## AmSb3O9 (Cmcm)
r²SCAN results
magnetic moment on the americium atom: 5.51 Bohr magnetons

## C16H10CuF6N2O2 (P-1)
r2SCAN+rVV10 results
magnetic moment on the copper atom: 0.64 Bohr magnetons

## Ba2NiUO6 (Fm-3m)
r2SCAN+U results
magnetic moment on the nickel atom: 1.69 Bohr magnetons
magnetic moment on the uranium atom: 0.12 Bohr magnetons

## Co2MnSn (P4/mmm)
r²SCAN results
magnetic moment on the cobalt atom: 1.03 Bohr magnetons
magnetic moment on the manganese atom: 3.43 Bohr magnetons
magnetic moment on the tin atom: -0.07 Bohr magnetons
expt.: Co2MnSn (L2_1, Fm-3m): ordered moment 0.75 μB (for Co), ordered moment 3.6 μB (for Mn)

## CsKNpS3 (C2/c)
r2SCAN+rVV10 results
magnetic moment on the neptunium atom: 2.86 Bohr magnetons

## CrPa(AsO4)2 (Cm)
r2SCAN+U results
magnetic moment on the chromium atom: 3.28 Bohr magnetons
magnetic moment on the protactinium atom: -0.78 Bohr magnetons

## Hf2Co21B6 (Fm-3m)
r²SCAN results
magnetic moment on the hafnium atom: -0.20 Bohr magnetons
magnetic moment on the boron atom: -0.09 Bohr magnetons

## Mg2CrN3 (Cmc21)
r²SCAN results
magnetic moment on the chromium atom: 0.90 Bohr magnetons